Calculated properties

compound, symmetry, case, method, remark, result
hexagonal BN, -, "N-on-B antisite defect, spin-polarized, total moment 1 μB at charge state +1 and 0 μB at charge state 0", r²SCAN, this method missed its lab check, transition level above valence band (+1/0) 1.46 eV; transition level below conduction band (+1/0) 3.33 eV
silanol-terminated α-quartz SiO2(0001) slab (geminal SiOH: 9.7 nm⁻²), -, "O atom (in a molecule with no bond to the surface; bonded to H and C; accepting an H bond from O, donating an H bond to O) of intact adsorbed iPrOH, adsorbate coverage of 0.70 per nm²", PBEsol ΔSCF on r2SCAN+rVV10 geometries, "its lab check passed, but had no case like this", "core-level O 1s binding energy (from the vacuum level of the adsorbate-free surface, calibrated to one measured line) 538.25 eV; core-level O 1s binding-energy shift (relative to the substrate's own line) 0.27 eV"
cristobalite-like GeSe2, I-42d, "interstitial Mo, in the growth that favours it most, with chemical potentials relative to the elements of -1.42 eV for Mo", r2SCAN+rVV10 with HSE06 band edges, a lower state may be missing; an unsure finite-size correction; not checked against measurements, formation energy with Fermi level at valence band top (charge +3) 0.69 eV
the reaction CH* → C* + H* on Sc/Si-terminated ScSi(010) (axes c < a < b), -, -, harmonic transition-state theory on r2SCAN+rVV10//rev-vdW-DF2, the same calculation in rev-vdW-DF2 missed its lab check on barriers, "log10 of the forward rate constant in s⁻¹ (200 °C) -0.1; log10 of the forward rate constant in s⁻¹ (300 °C) 2.2; log10 of the forward rate constant in s⁻¹ (400 °C) 3.8; log10 of the backward rate constant in s⁻¹ (300 °C, per site at unit coverages) 7.0"
atomic H adsorbed on Si-terminated PtSi(011) (axes b < a < c) precovered with 10.1 Si per nm², -, 1.58 nm² cell, r2SCAN+rVV10//rev-vdW-DF2, the same calculation in rev-vdW-DF2 missed its lab check on clean surfaces, formation energy (against H2(g)) -0.52 eV; change in adsorption energy from the clean surface (positive if weaker) 0.30 eV
"initially bare Al(111), then modified (added H: 10.9 per nm²)", -, "recoil ejection of AlH from the surface, kick along the outward normal to the group AlH as a whole, which has 3 Al-Al and 3 Al-H bonds to the surface and whose Al lies 1.58 Å below the highest atom, 0.83 nm² cell at 0 K, one trajectory after a recoil of 4.123 eV, the departing fragment being the kicked atoms with any ligands that hung on them, less any that have broken away", r2SCAN molecular dynamics, the fragment may still share charge with the slab where its flight was stopped, magnetic moment within the departing fragment's atomic spheres (at 9.92 fs) 0.00 μB; magnetic moment within the departing fragment's atomic spheres (at 21.53 fs) 0.00 μB; magnetic moment within the departing fragment's atomic spheres (at 36.63 fs) 0.00 μB; magnetic moment within the departing fragment's atomic spheres (at 52.77 fs) 0.00 μB; magnetic moment within the departing fragment's atomic spheres (at 69.83 fs) 0.00 μB; magnetic moment within the departing fragment's atomic spheres (at 94.53 fs) 0.13 μB
amorphous ZrO2 film on amorphous Al2O3, -, O atom (bonded to 3 Zr at 2.09 to 2.21 Å; 2.5 Å from the defect's centre; 2.7 Å into the amorphous ZrO2 from the interface) at an O vacancy (charge -2; 4.2 Å into the amorphous ZrO2 from the interface) in a stack, HSE, one small model of the interface, intrinsic-atomic-orbital (IAO) charge of O (ground state) -0.82 e
beta-Ga2O3, C2/m, "Ca-on-Ga substitution neighboring a vacant Ga site, charge -1, spin 1/2, on the Ga site with 4 O at a mean 1.84 Å and the Ga site with 6 O at a mean 2.00 Å, about C1 symmetry, nucleus: O with 3 Ga at 1.83 to 1.95 Å, 2.56 Å from the atom with the most spin", PBEsol on HSE06 geometries, -, isotropic ¹⁷O hyperfine coupling a -6.49 MHz; axial ¹⁷O hyperfine coupling b (A∥ = a + 2b) -2.98 MHz; quadrupole coupling eQVzz/h of ¹⁷O 6.88 MHz; net spin on the atom (in its Voronoi cell) 0.018 electrons
pristine In0.5Ga0.5As(110), -, "etch step *AsH + HCl(g) → Cl (on 1 In) + *AsH-H (HCl splitting its H-Cl bond; once the site has reacted with 1 HCl), A_cell = 1.46 nm²", r2SCAN+rVV10, the alloy is an ordered stand-in, As-H distance at the transition state (a bond that the reaction forms) 1.77 Å; Cl-H distance at the transition state (a bond that the reaction breaks) 1.65 Å; lower bound on the transition state's imaginary frequency 528 cm-1
hafnon (HfSiO4), -, "Ti-on-Hf substitution neighboring a vacant Si site, global-minimum configuration found for each charge state", HSE, the supercell may bias an open shell's anisotropy; not checked against measurements, "change in formation energy at a hydrostatic volume change of -1.5% (charge -3, Fermi level at the valence band top) 132 meV; change in formation energy at a hydrostatic volume change of +1.5% (charge -3, Fermi level at the valence band top) -180 meV; change in formation energy at -2% biaxial strain in the (001) plane (charge -3, Fermi level at the valence band top) 12 meV; change in formation energy at +2% biaxial strain in the (001) plane (charge -3, Fermi level at the valence band top) -252 meV; change in formation energy at -1% strain under uniaxial stress along [100] in the most favourable orientation (charge -3, Fermi level at the valence band top) 9 meV; change in formation energy at +1% strain under uniaxial stress along [100] in the most favourable orientation (charge -3, Fermi level at the valence band top) -49 meV"
OH-terminated amorphous HfO2 (6.7 OH nm⁻²), -, "surface O atom (bonded to H and Hf, and to Hf of the adsorbate; 0.1 Å above the adsorbate-free surface's top heavy atom) beside reacted Hf(NEtMe)4 (turned into C12H33HfN4 (with H from the slab, on O)), adsorbate coverage of 0.42 per nm²", r2SCAN on r2SCAN+rVV10 geometries, "one small patch, and a learned potential made the glass; other products may be lower", "Bader charge of O (ground state) -1.30 e; Bader charge of O (with the core hole, counting its charge) -0.86 e"
diffusion of gold in bulk copper, -, -, r²SCAN, this method missed its lab check, energy of the substitutional Au above the most stable state of Au there 0.00 eV; energy of the pair of substitutional Au and a vacancy on Cu sites above the most stable state of Au there 0.99 eV
β-phase Si3N4 (0001) surface with areal densities of 6.0 NH2/nm² and 6.0 NH/nm², -, "loss peak (mostly the antisymmetric N-H stretch of weakly hydrogen-bonded NH2 bonded to Si) in the infrared difference spectrum (after less before, reacting groups only, field normal to the surface, 20 cm-1 line width) of the step N-H* + Si(nPr)(OMe)3 → N-Si(nPr)(OMe)2* + MeOH, 1.5 nm² per periodic cell", r2SCAN+rVV10, not checked against measurements; the product may have lower forms, "infrared intensity lost (per cell, as that of one line of the same height) 6.5 km/mol"
gas-phase oxidative addition Ir(EtCp)(CO) + H2O → IrH(EtCp)(OH)(CO), -, -, ωB97X-D3(BJ), -, "activation entropy at 298 K and 1 bar (from separated reactants, singlet path) -171.7 J/(mol K); zero-point contribution to the activation enthalpy (from separated reactants, singlet path) 0.5 kJ/mol"
amorphous 2:1:3 indium-gallium-zinc oxide, -, "36 Zn atoms, defect-free quenched configuration #5", LAK on r2SCAN geometries, such values missed their lab check; a learned potential made the glass, mean size of the quadrupole coupling C_Q of ⁶⁷Zn (over all) 21.6 MHz; mean size of the quadrupole coupling C_Q of ⁶⁷Zn (over the 29 bonded to 4 O) 21.1 MHz; mean size of the quadrupole coupling C_Q of ⁶⁷Zn (over the 6 bonded to 5 O) 19.1 MHz
"aqueous conversion of [Mn(SO4)(H2O)5]⁺ (octahedral, quintet, ligand bound by 1 sulfuryl O) to [Mn(SO4)(H2O)4]⁺ (octahedral, quintet, ligand bound by 2 sulfuryl O)", -, "balanced by liquid water; ligand, in any protonation state: sulfate", PBE0-D3(BJ)/SMD//B3LYP-D4 with no outer waters, not checked against measurements, standard Gibbs energy change at 25 °C -2.3 kJ/mol
"CCCC(C)O* → CCCCC* + O* on η2-CuAl(001) (Al/Cu-terminated, axis convention b < c < a)", -, -, r2SCAN+rVV10//rev-vdW-DF2, not checked against measurements; the surface itself rearranges, reaction energy (each species adsorbed separately) -0.49 eV
bare Ir(111), -, "N atom (in C6H18N3Ti; bonded to 2 C and Ti) of the adsorbed product of the step Ti(NMe2)4 → Ti(NMe2)3* + NMe2*, coverage 0.98 per nm²", r2SCAN on r2SCAN+rVV10 geometries, the product may have lower forms; the hole is probably overscreened in this small cell, "Bader charge of N (with the core hole, counting its charge) -1.18 e; adsorbate's gain of Bader electrons with the core hole (which overstates the charge transfer) 0.73"
gas-phase reaction NbClF4 + HCl → NbCl2F3 + HF, -, -, PBE0-D3(BJ)//ωB97X-D3(BJ), the same calculation in ωB97M-V missed its lab check on activation energies; the saddle lies below the separated products, "activation enthalpy at 298 K (from separated reactants, singlet path) 20.7 kJ/mol"
Ru(0001) with one hcp-bound O atom per four top-layer Ru atoms (2×2 periodicity), -, "F atom (in F5W; bonded to W; F-W 1.87 Å) of the adsorbed product of the step WF6 → WF5* + F*, adsorbate coverage of 0.99 per nm²", r2SCAN+rVV10, the product may have lower forms, height above the adsorbate-free surface's top heavy atom 3.0 Å
amorphous 5:1:3 indium-gallium-zinc oxide, -, "O atom (bonded to 1 In and 3 Zn at 1.96 to 2.11 Å), defect-free quenched configuration #6", r2SCAN with semicore states, such values missed their lab check; a learned potential made the glass, quadrupole coupling C_Q of ¹⁷O 2.45 MHz
Ru2Al3, I4/mmm, "Cu diffusing by the vacancy mechanism, replacing ruthenium, with a ruthenium-site vacancy as its partner", PBEsol on r2SCAN geometries, not checked against measurements; an upper bound; activation energies built on it missed their lab check, migration barrier (within the (001) plane) 3.30 eV; upper bound on the migration barrier (in all three dimensions) 6.26 eV; top of the highest hop in which the guest moves (above the lowest guest-vacancy pair) 2.27 eV
reaction MoH2(cyclo[CCHCHCHCH])(Cp)* → MoH2(Cp)* + cyclo[CCHCHCHCH]* on Mo/N-terminated β-Mo2N(001), -, -, r2SCAN+rVV10//rev-vdW-DF2, "the same calculation in rev-vdW-DF2 missed its lab check; an adsorbate's ring lies on the surface, and has nearly left its metal", activation barrier from the adsorbed reactant 0.21 eV
gaseous GeH2(NH3), -, name: amminedihydridogermanium, binary-encounter-Bethe (BEB) theory on G0W0 levels//ωB97X-D3(BJ), not checked against measurements, "electron-impact ionization rate coefficient (Maxwellian electrons, kT = 2 eV) 9e-16 m³/s; electron-impact ionization rate coefficient (Maxwellian electrons, kT = 3 eV) 4.9e-15 m³/s; electron-impact ionization rate coefficient (Maxwellian electrons, kT = 5 eV) 2.2e-14 m³/s; electron-impact ionization rate coefficient (Maxwellian electrons, kT = 10 eV) 8.4e-14 m³/s"
clean Ge(100)-p(2×2) surface with asymmetric dimers, -, "C atom (bonded to O and 2 Co) of intact adsorbed dicobalt hexacarbonyl tert-butylacetylene, adsorbate coverage of 0.78 per nm²", PBEsol ΔSCF on r2SCAN+rVV10 geometries, "its lab check passed, but had no case like this; partly dissociated, with a bond stretched by over 18%; less sure, as electrons probably drifted into a level that the hole pulls down", "core-level C 1s binding energy (from the vacuum level of the adsorbate-free surface, calibrated to one measured line) 291.38 eV"
tetragonal GeO2, -, "vacant O site neighboring a vacant O site, charge +1, spin 1/2, about C2h symmetry, nucleus: O with 3 Ge at 1.87 to 1.92 Å, 4.45 Å from the atom with the most spin, mean of 2 alike", r2SCAN on HSE06 geometries, in a test radical the isotropic part was over 25% off the all-electron value, isotropic ¹⁷O hyperfine coupling a -3.49 MHz; axial ¹⁷O hyperfine coupling b (A∥ = a + 2b) -0.47 MHz
pristine Pt(111), -, "C atom (in C3H9Si; bonded to 3 H and Si; one of 3 alike) of the adsorbed product of the step SiHMe3 → SiMe3* + H*, adsorbate coverage of 0.94 per nm²", r2SCAN ΔSCF on r2SCAN+rVV10 geometries, "its lab check passed, but had no case like this; the program warned about the relaxation's electronic state; the product may have lower forms", "core-level C 1s binding energy (from the Fermi level, calibrated to one measured line) 282.88 eV"
amorphous SiO2 with one OH group to six Si (modelled as Si36O75H6), -, "reaction Si-OH + HBr → Si-Br + H2O of one molecule with one Si-OH bond, at one 1.61 Å bond picked as typical, with the attacked Si bonded to 4 O, and the leaving O to 1 H and 1 Si at an angle of 120° to the bond", r2SCAN+rVV10, "the glass is a bond-switching model; rough, as the saddle's unstable mode wasn't resolved; leaves out any barrier to the bond's final parting", zero-point correction to the transition-state energy (relative to the free gas and the empty glass) 0.09 eV
Al(N(CH3)2)Cl adsorbed on Al-terminated D023-ZrAl3(110), -, -, rev-vdW-DF2, -, net Bader charge on the adsorbate -0.63 e; work function change on adsorption (one adsorbate per 1.47 nm²) -0.01 eV; highest harmonic wavenumber of the adsorbate 2979 cm-1
F-43m CdTe host with bromine incorporated at 6.25% of the tellurium lattice positions (9.0×10²⁰ cm⁻³), -, "ordered doping with neutral centers, lattice parameters constrained to undoped r2SCAN+rVV10 values, excluding spin-orbit coupling", TASK on r2SCAN geometries, not checked against measurements, shift of the valence band edge on doping (aligned at the host's cores) -0.115 eV; spectral weight kept by the valence band edge 92 %; share of the valence band edge on Br 0.8 %; shift of the conduction band edge on doping (aligned at the host's cores) -0.216 eV; spectral weight kept by the conduction band edge 97 %; share of the conduction band edge on Br 1.8 %
isolated Al adatom on Ag(111) under 3% biaxial tensile strain, -, -, transition-state theory on PBEsol with r2SCAN+rVV10's prefactor, "not checked against measurements; the prefactor is assumed, and may be tenfold off", rate per path of exchange with a surface atom (25 °C) 2100 s⁻¹; rate per path of exchange with a surface atom (100 °C) 140000 s⁻¹; rate per path of exchange with a surface atom (250 °C) 1.8e+07 s⁻¹; rate per path of exchange with a surface atom (400 °C) 2.5e+08 s⁻¹
4H-SiC, -, "Cr interstitial, 4H, charge state +1, 1 unpaired electron(s), free-carrier–phonon scattering omitted, defect density 1e20 cm⁻³, orientationally averaged", HSE06 (partly with r2SCAN force constants) + T-matrix and Boltzmann transport, the same calculation in r2SCAN missed its lab check on dopants that give free carriers; the defect's scattering is probably a little low; leaves out scattering by the defect's spin or reorientation, lattice thermal conductivity at 300 K (free paths limited by boundaries to 20 nm) 25.0 W/(m K); lattice thermal conductivity at 300 K (free paths limited by boundaries to 100 nm) 55.8 W/(m K); lattice thermal conductivity at 300 K (free paths limited by boundaries to 1000 nm) 115 W/(m K)